First-principles data

[HSE06@PBE] Ge3Si3P4As2, ultrathin sheet, in-plane ε_xx = ε_yy = +1% (remark: doubtful): ionization energy = 5.9 eV
[DFT (PBE)] Zr3SiO8 (Amm2): E_f = -3.0 eV per atom
[DFT (PBEsol)] LiAgGa2O4 (P3m1), -1.2% [0001] uniaxial strain: strain-induced change in total energy = 0.739 meV atom⁻¹, uniaxial stress (+ tensile, − compressive) = -1.413 GPa
[DFT (PBEsol)] MnFePtPd (Cmmm), -2% biaxial strain in the (001) plane: N(E) within ~0.2 eV of E_F = 1.015 states/eV per atom, spin polarization near E_F = -29.52 %, max. atomic spin moment m_s = 3.391 μB, strain-induced change in total energy = 13.57 meV atom⁻¹, mean in-plane stress (negative in compression) = -7.662 GPa
[DFT (PBEsol)] NaLaSn2O6 (I-42m): a = 5.603 Å, lattice parameter c = 8.202 Å, density = 6.388 g/cm^3, average distance from each atom to its closest neighbor = 2.144 Å, shortest Na–neighbor distance in the first coordination shell = 2.577 Å, longest Na–X distance (X = first-shell neighbor) = 2.802 Å
[CHGNet 0.3.0 (machine-learned potential)] TiWO5 (Pmn2_1): compression modulus = 146 GPa
[DFT (PBE)] CaMnPb2 (I-4m2), +2% biaxial strain in the (001) plane, other dimensions held: average distance from each atom to its closest neighbor = 3.095 Å, shortest Pb–neighbor distance in the first coordination shell = 2.860 Å, longest Pb–X distance (X = first-shell neighbor) = 3.606 Å
[DFT (PBE)] HfMoWTiO8 (Pmmm): spin polarization near E_F = 33.67 %, max. atomic spin moment m_s = 1.422 μB